Calculated properties

crystal, space group, method, result
KCmTe2, R-3m, r²SCAN+rVV10, electron DOS mass m_de 1.2 mₑ; CB effective density of states at room temperature 3.3e+19 per cm³; CB1–CB2 separation within the CBM spin channel 0.03 eV; hole effective mass m_h* 0.61 mₑ; hole DOS effective mass 0.89 mₑ; effective valence band density of states (300 K) 2.1e+19 per cm³
ordered LiCd0.5Zn0.5F3, "R3, #146", r²SCAN, electron DOS mass m_de 0.55 mₑ; CB effective density of states at room temperature 1e+19 per cm³; energy distance from the lowest conduction band to the next 4.24 eV; hole effective mass m_h* 5.1 mₑ; hole DOS effective mass 14 mₑ; effective valence band density of states (300 K) 1.3e+21 per cm³
cesium silver bismuth chloride CsAg2BiCl6, "R3, #146", r²SCAN+rVV10, electron DOS mass m_de 1.4 mₑ; CB effective density of states at room temperature 4.1e+19 per cm³; energy distance from the lowest conduction band to the next 0.43 eV; hole effective mass m_h* 1.6 mₑ; hole DOS effective mass 5.9 mₑ; effective valence band density of states (300 K) 3.6e+20 per cm³
Br2Ce2Si, "R-3m, #166", r²SCAN+rVV10, electron DOS mass m_de 2.1 mₑ; CB effective density of states at room temperature 7.9e+19 per cm³; CB1–CB2 separation within the CBM spin channel 0.01 eV; hole effective mass m_h* 26 mₑ; hole DOS effective mass 27 mₑ; effective valence band density of states (300 K) 3.4e+21 per cm³